Simulation summary

compound; system; theory; remark; result
clean GaN(10-10); "surface N atom (bonded to 3 Ga, and to Ge of the adsorbate; level with the adsorbate-free surface's top heavy atom) beside reacted GeH4 (split into GeH3 (on N) and H (on Ga)), surface concentration Γ = 1.01 nm⁻²"; HSE06 ΔSCF on r2SCAN+rVV10 geometries; "its lab check passed, but had no case like this; other products may be lower"; "binding energy Eb of the nitrogen 1s level with respect to the vacuum level of the surface without adsorbates (calibrated to one measured line) 402.38 eV; N 1s BE shift from the substrate signal 0.59 eV"
Ga1 In1 O4 Zn1; O primary knock-on atom (PKA), layered, Ga/Zn ordered, cell edges b < a < c, bound to 1 Ga and 3 In, 182 atoms in the cell, 0 K, PKA direction [-1 0.49 -0.37] (60° from the nearest bond direction), aimed 0.8 Å wide of the Zn atom 3.7 Å ahead; r2SCAN molecular dynamics; -; "maximum PKA displacement at a recoil energy of 11.9 eV 2.17 angstrom; maximum PKA displacement at a recoil energy of 14.3 eV 2.41 angstrom; maximum PKA displacement at a recoil energy of 17.2 eV 2.61 angstrom; maximum PKA displacement at a recoil energy of 18.8 eV 2.75 angstrom"